DFT results

ordered Si0.4375Ge0.5625 [P3m1], +1.6% uniaxial strain parallel to [0001]; Tersoff (force field); lowest optical phonon at the zone centre (negative if imaginary) 44.39 cm⁻¹
PdSnSb2 [Cmmm]; GGA-PBEsol; lowest optical phonon at the zone centre (negative if imaginary) 57.80 cm⁻¹